With PBEsol, we obtain for NiCoPd6 in P4/mmm a lattice constant a of 3.788 Å, a lattice constant c of 7.609 Å, a density of 11.50 g/cm³, a mean distance to the nearest neighbour of 2.678 Å and a mean distance from Ni to its 12 nearest neighbours of 2.686 Å. Calculations on Ge₄STe₂Se in Pm with LDA yield a volume of 23.5 Å³/atom. Calculations on a neutral B monovacancy (V_{B}) (site 11 of 12) in GaB₆As in C2 (32-atom supercell, referenced to the pure elements) with r2SCAN yield a formation energy of 1.78 eV. Calculations on a gamma-TiAl(110) slab (16.0 Å thick) with PBEsol yield a density of states within about 0.2 eV of the Fermi level of 1.006 states/eV per atom. With MS2, we obtain for TaPbS₂ in P6̄m2 (remark: doubtful) a density of states within about 0.4 eV of the Fermi level of 0.280 states/eV per atom. With EAM (force field), we obtain for L10 PdPt a volume of 14.7 Å³/atom. Calculations on CdHgZn₂P₂BrCl in Cm with PBEsol+D3(BJ)+SOC (remark: doubtful: it includes the strain energy of another functional's geometry) yield an energy of mixing from CdHgZn2P2Br2 and CdHgZn2P2Cl2 in the Pmm2 structure of 1.827 meV/atom. With PBEsol, we obtain for ordered Pd₂Ge₀.₅Si₀.₅ in P6̄ a density of states within about 0.4 eV of the Fermi level of 0.219 states/eV per atom. Calculations on a nanosheet of ScBiSSeTe with PBEsol (remark: doubtful) yield an electron affinity of 4.99 eV. With LDA, we obtain for Sr₄AlGa₃Si₄H₄ in P3m1 (remark: doubtful: it includes the strain energy of another functional's geometry) a formation energy of -0.57 eV/atom. With r2SCAN, we obtain for a Pd₄S(100) slab in P4̄2₁c (7.7 Å thick) a mean distance to the nearest neighbour of 2.285 Å, a distance between the film's outermost nuclei of 6.731 Å and a shortest distance between two atoms of 2.237 Å. Calculations on a Cl-for-C substitution (Cl_{C}) in Zr₂AlC MAX phase in P6₃/mmc (substituted fraction x = 1/8) with LDA (remark: doubtful: it includes the strain energy of another functional's geometry) yield a substitution energy of 0.07 eV.